{"formula": "MgZn2F6", "sg": "P-31m", "xc": "DFT (PBEsol)", "static k value": 7}
{"formula": "Te2Se", "sg": "R3m", "case": "+2.4% biaxial strain in the (0001) plane, other dimensions held", "xc": "DFT-LDA", "calculated lowest direct bandgap [eV]": 0.644}
{"formula": "Li2ScBS4", "sg": "I-4", "xc": "r2SCAN meta-GGA", "lattice parameter a [Å]": 5.502, "unit-cell edge length c [Å]": 10.07, "D_calc [g/cm³]": 2.156, "⟨d_NN⟩ [Å]": 2.143}
{"formula": "ordered Sn0.25Si0.25Ge0.5", "sg": "R3m", "case": "+3% biaxial strain in the (0001) plane", "xc": "rev-vdW-DF2", "density of states within about 0.2 eV of the Fermi energy [states/eV per atom]": 0.080, "strain energy E_s [meV per atom]": 17.51, "⟨σ_∥⟩ (tension positive) [GPa]": 3.457}
{"formula": "La3AsS2", "sg": "Immm", "xc": "DFT-LDA", "remark": "doubtful: it includes the strain energy of another functional's geometry", "enthalpy of formation [eV/atom]": -2.1}
{"formula": "Ti4CuAg", "sg": "P4/mmm", "case": "on the lattice of Ti4AuAg", "xc": "r2SCAN meta-GGA", "⟨d_NN⟩ [Å]": 2.811, "average nearest-neighbor distance at the 12-coordinate Cu site [Å]": 2.818}
{"formula": "Sc2RhZn", "sg": "Fm-3m", "xc": "DFT (PBEsol)", "atomic volume [Å^3/atom]": 17}
{"formula": "CuAgZnTiS4", "sg": "I-4", "xc": "DFT (PBEsol)", "bulk elastic modulus [GPa]": 80}